DFT-r2SCAN run on monoclinic HfO2 in P21/c, interstitial Au, net spin 1 μB at charge 0 and 0 μB at charge -1 (remark: one charge is never the lowest (negative U); one vibration describes it poorly; the host also self-traps holes; such values missed their lab check) finished: luminescence band width at 0 K for capture of a hole by the defect with charge -1 = 0.40 eV
DD-r²SCAN run on zinc-blende SiGe in F-43m, Rh on Si's site, an ordered alloy, net spin 1 μB at charge 0 and 0 μB at charge -1 (remark: the same atoms are lower as another defect; such values missed their lab check) finished: PL FWHM (0 K, electron capture, initial charge 0) = 0.10 eV, luminescence band width at 0 K for capture of a hole by the defect with charge -1 = 0.11 eV
HISS run on beta-Si3N4 in P63/m, N on Si's site, net spin 0 μB at charge -1 and 1 μB at charge -2 (remark: such values missed their lab check) finished: PL FWHM (0 K, electron capture, initial charge -1) = 0.70 eV, luminescence band width at 0 K for capture of a hole by the defect with charge -2 = 0.76 eV
HISS run on diamond cubic silicon in Fd3̄m, cubic, substitutional selenium, net spin moment: 0 μB for charge +2, 1 μB for charge +1 (remark: such values missed their lab check) finished: PL FWHM (0 K, electron capture, initial charge +2) = 0.08 eV, luminescence band width at 0 K for capture of a hole by the defect with charge +1 = 0.08 eV
DFT-HSE06 run on hexagonal gallium nitride, potassium-for-gallium substitution, net spin moment: 1 μB for charge -1, 0 μB for charge -2 (remark: such values missed their lab check) finished: PL FWHM (0 K, electron capture, initial charge -1) = 0.41 eV, luminescence band width at 0 K for capture of a hole by the defect with charge -2 = 0.35 eV
DD-r²SCAN run on quartz (silica) in P3₂21, trigonal, interstitial hydrogen atom paired with an arsenic-for-silicon substitution, spin magnetic moments of 1 and 0 μB in charge states -1 and -2, respectively, metastable in charge state -2 (remark: it has rearranged away from the named sites; one charge is never the lowest (negative U); the pair isn't bound at some charges; such values missed their lab check) finished: luminescence band width at 0 K for capture of a hole by the defect with charge -2 = 0.55 eV
DD-r²SCAN run on monoclinic IGZO in P2/m, monoclinic, gallium vacancy, cation-ordered cell, M = 1 μB at charge 0, M = 0 μB at charge -1 (remark: one charge is never the lowest (negative U); the same atoms are lower as another defect; such values missed their lab check) finished: luminescence band width at 0 K for capture of a hole by the defect with charge -1 = 0.47 eV
HISS run on beta-Ga2O3 in C2/m, As on O's site, on the O site with 3 Ga neighbours at a mean 1.91 Å, net spin 0 μB at charge +3 and 1 μB at charge +2, in a metastable form at charge +3 (remark: it has rearranged away from the named sites; one charge is never the lowest (negative U); the host also self-traps holes; such values missed their lab check) finished: luminescence band width at 0 K for capture of a hole by the defect with charge +2 = 0.43 eV
DFT-HSE06 run on α-alumina, osmium-for-aluminum substitution, net spin moment: 1 μB for charge 0, 0 μB for charge -1 (remark: such values missed their lab check) finished: PL FWHM (0 K, electron capture, initial charge 0) = 0.69 eV, luminescence band width at 0 K for capture of a hole by the defect with charge -1 = 0.71 eV
HISS run on monoclinic zirconia, zirconium vacancy, spin magnetic moments of 1 and 0 μB in charge states -1 and -2, respectively, metastable in charge state -1 (remark: one charge is never the lowest (negative U); the host also self-traps holes; such values missed their lab check) finished: luminescence band width at 0 K for capture of a hole by the defect with charge -2 = 0.60 eV
DD-r²SCAN run on 4H-silicon carbide, interstitial iron atom, net spin moment: 2 μB for charge 0, 1 μB for charge -1 (remark: such values missed their lab check) finished: luminescence band width at 0 K for capture of a hole by the defect with charge -1 = 0.35 eV
HISS run on diamond (carbon), substitutional ruthenium, net spin moment: 0 μB for charge 0, 1 μB for charge -1 (remark: such values missed their lab check) finished: PL FWHM (0 K, electron capture, initial charge 0) = 0.22 eV, luminescence band width at 0 K for capture of a hole by the defect with charge -1 = 0.28 eV
DD-r²SCAN run on 2H-aluminum nitride, calcium-for-aluminum substitution, net spin moment: 1 μB for charge 0, 0 μB for charge -1 (remark: such values missed their lab check) finished: PL FWHM (0 K, electron capture, initial charge 0) = 0.57 eV, luminescence band width at 0 K for capture of a hole by the defect with charge -1 = 0.51 eV
DFT-r2SCAN run on zincblende indium phosphide in F4̄3m, cubic, gallium-for-phosphorus substitution, net spin moment: 2 μB for charge 0, 1 μB for charge -1 (remark: the spin is unsure; such values missed their lab check) finished: PL FWHM (0 K, electron capture, initial charge 0) = 0.13 eV, luminescence band width at 0 K for capture of a hole by the defect with charge -1 = 0.13 eV
DFT-r2SCAN run on orthorhombic disilicon dinitride oxide in Cmc2₁, orthorhombic, nitrogen vacancy, net spin moment: 0 μB for charge -1, 1 μB for charge -2 (remark: such values missed their lab check) finished: luminescence band width at 0 K for capture of a hole by the defect with charge -2 = 0.61 eV
DFT-HSE06 run on bixbyite indium oxide in Ia3̄, cubic, phosphorus-for-oxygen substitution, net spin moment: 1 μB for charge +2, 0 μB for charge +1 (remark: it has rearranged away from the named sites; one charge is never the lowest (negative U); the host also self-traps holes; such values missed their lab check) finished: luminescence band width at 0 K for capture of a hole by the defect with charge +1 = 0.41 eV